We ran one-shot HSE06 on r²SCAN+rVV10 orbitals and geometries on a free-standing (100) film of 5 cation layers cut from polar orthorhombic (Pmn21) HfO2 (indexed on a 3.4 × 5.1 × 3.8 Å cell, bare) (remark: this method missed its lab check; the k-mesh can miss a band edge) and found that its ionisation energy (from the bulk band edge, mean of both faces) is 6.38 eV. We ran r²SCAN+rVV10 on a free-standing (101) film of 8 cation layers cut from polar orthorhombic (Pca21) ZrO2 (polar axis c, with 1 NH3 taken up on each face per 37 Å² cell) (remark: the same calculation in HSE06 missed its lab check; it may have no barrier to the lower form; sensitive to the arrangement of H; only metastable; the k-mesh can miss a band edge) and found that its ionisation energy (from the bulk band edge, polarization's positive face) is 6.11 eV and its ionisation energy (from the bulk band edge, polarization's negative face) is 7.38 eV. When an unsupported (001) nanosheet comprising 6 cationic layers of orthorhombic Pca21-Hf₀.₅Zr₀.₅O₂ (polar axis c, Hf and Zr in alternate planes, at -1.5% biaxial strain, with 1 × (OH⁻ added on the positive face and H⁺ added on the negative face) per 26 Å² cell) is calculated with r²SCAN+rVV10 (remark: not checked against measurements; sensitive to the arrangement of H; the k-mesh can miss a band edge), the ionisation energy (polarization's positive face) is 6.26 eV, the ionisation energy (polarization's negative face) is 6.70 eV, the electron affinity (polarization's positive face) is 2.75 eV, the electron affinity (polarization's negative face) is 3.19 eV and the calculated band gap (counting any surface states) is 3.5 eV. We ran one-shot HSE06 on r²SCAN+rVV10 orbitals and geometries on a slab model of the monoclinic HfO₂ (-111) surface (P21/c, free-standing, 6 cation layers) (2×1 cell, bare, doped with 1 Si for Hf per 87 Å² cell, dopants in the outermost cation layer) (remark: not checked against measurements; the k-mesh can miss a band edge) and found that its ionisation energy (face near the dopants) is 8.04 eV, its ionisation energy (far face) is 7.60 eV, its electron affinity (face near the dopants) is 2.63 eV, its electron affinity (far face) is 2.18 eV and its calculated band gap (counting any surface states) is 5.4 eV.